Calculated properties

crystal, case, theory, remark, result
melt-quenched amorphous ZrO₂, "tin on the zirconium site, averaged over sites", DFT-HSE06, this method missed its lab check; a learned potential made the glass, "ε_vert(-1→0) − E_VBM 2.73 eV; vertical transition level (-1 → 0), depth below the conduction band minimum 2.47 eV; ε_vert(-1→-2) − E_VBM 4.72 eV; vertical transition level (-1 → -2), depth below the conduction band minimum 0.49 eV; ε_vert(-2→-1) − E_VBM 1.84 eV; vertical transition level (-2 → -1), depth below the conduction band minimum 3.37 eV"
amorphous SiO2, "S on O's site, mean over sites", DFT-HSE06, this method missed its lab check; a learned potential made the glass; HSE06 spreads holes too much in silica; only 1 of 6 sites gave a value, "ε_vert(+1→+2) − E_VBM -0.45 eV; vertical transition level (+1 → +2), depth below the conduction band minimum 7.89 eV"
melt-quenched amorphous InGaZnO₄, "oxygen self-interstitial, averaged over sites", DFT-HSE06, this method missed its lab check; a learned potential made the glass; often inside a band, "ε_vert(+1→0) − E_VBM 3.09 eV; vertical transition level (+1 → 0), depth below the conduction band minimum -0.40 eV; ε_vert(-1→-2) − E_VBM 3.25 eV; vertical transition level (-1 → -2), depth below the conduction band minimum -0.56 eV"
melt-quenched amorphous Si₃N₄, "niobium on the silicon site, averaged over sites", DFT-HSE06, this method missed its lab check in oxides; a learned potential made the glass, "ε_vert(+1→0) − E_VBM 2.66 eV; vertical transition level (+1 → 0), depth below the conduction band minimum 1.55 eV; ε_vert(0→+1) − E_VBM 1.20 eV; vertical transition level (0 → +1), depth below the conduction band minimum 3.01 eV; ε_vert(0→-1) − E_VBM 3.82 eV; vertical transition level (0 → -1), depth below the conduction band minimum 0.39 eV"
melt-quenched amorphous Zr₂Al₂O₇, "tantalum on the zirconium site, averaged over sites", DFT-HSE06, this method missed its lab check; a learned potential made the glass, "ε_vert(0→+1) − E_VBM 3.19 eV; vertical transition level (0 → +1), depth below the conduction band minimum 2.08 eV; ε_vert(-1→0) − E_VBM 3.79 eV; vertical transition level (-1 → 0), depth below the conduction band minimum 1.46 eV"
melt-quenched amorphous La₂O₃, "oxygen-site vacancy, averaged over sites", DFT-HSE06, this method missed its lab check; a learned potential made the glass; only 3 of 11 sites gave a value, "ε_vert(0→-1) − E_VBM 4.71 eV; vertical transition level (0 → -1), depth below the conduction band minimum 0.04 eV"
amorphous LaAlO3, "holes trapped by the film itself, mean over sites", DFT-HSE06, this method missed its lab check; a learned potential made the glass, "ε_vert(+1→0) − E_VBM 2.68 eV; vertical transition level (+1 → 0), depth below the conduction band minimum 2.59 eV"
amorphous TiO2, "La on Ti's site, mean over sites", DFT-HSE06, this method missed its lab check; a learned potential made the glass, "ε_vert(0→-1) − E_VBM 2.79 eV; vertical transition level (0 → -1), depth below the conduction band minimum 1.46 eV"